DFT results

N12 run on trigonal Rb2KNb3O9 (P3m1, trigonal) finished: elastic constant C44 = 26.67 GPa, Hill-averaged Poisson ratio = 0.358, longitudinal wave velocity of the polycrystalline aggregate = 5.153 km s⁻¹, transverse sound velocity vt of the polycrystalline aggregate = 2.424 km s⁻¹, elastic Debye temperature θD = 343.4 K
MACE-MPA-0 (machine-learned potential) run on ScZrS (P4/nmm) finished: elastic constant C44 = 40.24 GPa, Hill-averaged Poisson ratio = 0.304, longitudinal wave velocity of the polycrystalline aggregate = 5.451 km s⁻¹, transverse sound velocity vt of the polycrystalline aggregate = 2.893 km s⁻¹, elastic Debye temperature θD = 353.4 K
PET-OMAD-S (machine-learned potential) run on rhombohedral TiCuAl2 (R-3m, rhombohedral) finished: elastic constant C44 = 62.71 GPa, Hill-averaged Poisson ratio = 0.301, longitudinal wave velocity of the polycrystalline aggregate = 5.979 km s⁻¹, transverse sound velocity vt of the polycrystalline aggregate = 3.188 km s⁻¹, elastic Debye temperature θD = 431.2 K
PET-MAD-S 1.6 (machine-learned potential) run on hexagonal Hf3Ti3GeSi2 (P-62m, hexagonal) finished: elastic constant C44 = 96.64 GPa, Hill-averaged Poisson ratio = 0.254, longitudinal wave velocity of the polycrystalline aggregate = 5.073 km s⁻¹, transverse sound velocity vt of the polycrystalline aggregate = 2.915 km s⁻¹, elastic Debye temperature θD = 372.2 K
MACE-MPA-0 (machine-learned potential) run on tetragonal Sc2ZrCo3 (P4/mmm, tetragonal) finished: elastic constant C44 = 46.29 GPa, Hill-averaged Poisson ratio = 0.300, longitudinal wave velocity of the polycrystalline aggregate = 5.537 km s⁻¹, transverse sound velocity vt of the polycrystalline aggregate = 2.957 km s⁻¹, elastic Debye temperature θD = 393.1 K
PET-MAD-S 1.6 (machine-learned potential) run on BaCa2Zn2Ga2 (R-3m) finished: elastic constant C44 = 19.49 GPa, Hill-averaged Poisson ratio = 0.244, longitudinal wave velocity of the polycrystalline aggregate = 3.785 km s⁻¹, transverse sound velocity vt of the polycrystalline aggregate = 2.202 km s⁻¹, elastic Debye temperature θD = 243.0 K
EAM (force field) run on tetragonal FeCo4Ni4 (I4/mmm, tetragonal) finished: elastic constant C44 = 110.1 GPa, Hill-averaged Poisson ratio = 0.325, longitudinal wave velocity of the polycrystalline aggregate = 5.473 km s⁻¹, transverse sound velocity vt of the polycrystalline aggregate = 2.788 km s⁻¹, elastic Debye temperature θD = 417.2 K
GGA-PBEsol run on LaSc5Rh4 (P4/mmm) finished: elastic constant C44 = 47.72 GPa, Hill-averaged Poisson ratio = 0.304, longitudinal wave velocity of the polycrystalline aggregate = 4.735 km s⁻¹, transverse sound velocity vt of the polycrystalline aggregate = 2.513 km s⁻¹, elastic Debye temperature θD = 315.9 K